crystal; symmetry; case; method; remark; result; measured
Mg(ClO4)2·4H2O; C2/m; -; r2SCAN+rVV10; -; "density ρ 2.20 g/cm3; energy relative to competing phases 54 meV/atom; cohesive energy per atom 3.34 eV/atom"; -
Lu3O4Cl; P4/mmm; -; DFT-r2SCAN; -; magnetization M 0.00 Bohr magnetons per atom; -
cubic BaSiF6 (barium hexafluorosilicate); Fm-3m; -; PBE0; -; "computed minimum direct band gap 9.82 eV; density ρ 2.95 g/cm3"; BaSiF6 (R-3m): density = 4.29 g/cm³ (294 K)
rhombohedral Ta2CuBe3; R-3m; -; DFT-r2SCAN; -; "density ρ 10.50 g/cm3; energy relative to competing phases 63 meV/atom; cohesive energy per atom 5.36 eV/atom; total DOS at the Fermi energy 0.74 per eV per atom"; -
monoclinic CsSe3Cl; P2; -; DFT-r2SCAN; -; computed electronic band gap 2.15 eV; -
tetragonal UPS; I4/mmm; -; r2SCAN+rVV10; -; "density ρ 8.47 g/cm3; energy relative to competing phases 17 meV/atom; cohesive energy per atom 5.66 eV/atom; total DOS at the Fermi energy 0.84 per eV per atom"; -
tetragonal AgNiF4; I-4m2; -; r2SCAN+U; -; enthalpy of formation -1.70 eV/atom; -
trigonal BeB2N2; P3m1; -; DFT-HSE06; -; volume 6.4 Å³/atom; -
monoclinic CmTa4C5; C2/m; -; the free ion's multiplets; -; effective paramagnetic moment μ_eff of the isolated f-electron ion at 300 K 7.7 μB; -
Cs2ThBr6; Fm-3m; compare: mixture; RPBE; -; "volume V from the Hammer–Hansen–Nørskov functional (RPBE) 50.32 Å³/atom; RPBE formation energy -1.880 eV/atom"; -
LaMgAuP2; P3m1; -; DFT-HSE06; -; computed minimum direct band gap 1.52 eV; -
monoclinic YCuPdO4; C2/c; -; DFT-PBE; -; enthalpy of formation -1.64 eV/atom; -
orthorhombic Ti4MoSi2B; Fmmm; -; DFT-r2SCAN; -; "G 108 GPa; Young's modulus of elasticity 268 GPa"; -
K3Tb(PO4)2; P21/m; -; DFT-r2SCAN; -; "density ρ 3.99 g/cm3; energy relative to competing phases -45 meV/atom"; -
tetragonal La2PtCuSn4; I-42m; -; DFT-r2SCAN; -; magnetization M 0.00 Bohr magnetons per atom; -
Ge(NH3)Br2; P21/m; -; r2SCAN+D4; -; volume 18.4 Å³/atom; -
TiMo4B15; P-6m2; -; DFT-PBE; -; "density ρ 5.79 g/cm3; energy relative to competing phases 28 meV/atom; cohesive energy per atom 6.61 eV/atom; total DOS at the Fermi energy 0.22 per eV per atom"; -
BaCdSb; C2/m; -; a learned potential, which relaxed it where DFT didn't; -; "V (MLIP-relaxed) 31.33 Å³/atom; formation energy after relaxation with a machine-learned potential only -0.841 eV/atom; MLIP hull distance at the MLIP-optimized geometry 21 meV/atom"; -
tetragonal Cs2NbHO3; I4mm; -; DFT-r2SCAN; -; volume 18.4 Å³/atom; -
LuHf2TaO8; P2/c; -; DFT-r2SCAN; -; "density ρ 10.13 g/cm3; cohesive energy per atom 7.60 eV/atom"; -
orthorhombic CuMnVO4; Cmcm; -; PBEsol+DMFT at 600 K; -; "spectral weight on magnetic ions normalised to the total at the poorer edge of the DMFT energy gap, assigned 0 if there is no gap or a broad band sets it 1 %; DMFT average long-lived local moment per Mn atom 4.8 μB"; -
orthorhombic Th7C5; Immm; -; DFT-r2SCAN; -; enthalpy of formation -0.35 eV/atom; -
Cu2VPN4; I-4; -; r2SCAN+rVV10; -; enthalpy of formation -0.48 eV/atom; -
tetragonal LuY2Ge2; P4/mbm; -; DFT-r2SCAN; the magnetic order is undecided; magnetization M 0.06 Bohr magnetons per atom; -
trigonal Y2Co3Al; P3_121; -; DFT-r2SCAN; -; "maximum local magnetic moment 1.71 μB; μ_0M_s 0.45 T; absolute spin polarisation at the Fermi level 14 %; energy of the lowest non-ferromagnetic order relative to the ferromagnetic state 34.4 meV per magnetic atom"; -
orthorhombic ordered Rb0.5Na0.5HgCl3; Pmn2_1; -; r2SCAN+rVV10; -; enthalpy of formation -1.39 eV/atom; -
CoPd3; Pnma; -; DFT-r2SCAN; -; volume 14.3 Å³/atom; -
monoclinic Ca2CoRuO6; P2_1/c; -; DFT-r2SCAN; -; magnetization M 0.30 Bohr magnetons per atom; -
NaBi2FeS5; P2/m; -; DFT-r2SCAN; -; enthalpy of formation -0.58 eV/atom; -
rhombohedral GaMo4Se8; R3m; -; DFT-PBE; -; enthalpy of formation -0.59 eV/atom; -
hexagonal KCuTe; P-6m2; -; DFT-r2SCAN; -; magnetization M 0.00 Bohr magnetons per atom; -
K3LiPd2O6; C2/m; -; DFT-PBE; -; "density ρ 4.63 g/cm3; cohesive energy per atom 3.58 eV/atom"; -